| formula | space group | theory | remark | γ_surf [J m⁻²] |
|---|---|---|---|---|
| γ-Ba4Ta2O9(10-14) | P6_3/m | r²SCAN | - | 0.7 |
| chalcopyrite zinc silicon arsenide(101) | I-42d | r²SCAN | - | 0.8 |
| Cu2BeGeSe4(213) | I-4 | r²SCAN | may be polar | 0.5 |
| anti-Ruddlesden-Popper Ca4P2O(103) | - | r²SCAN+rVV10 | - | 1.1 |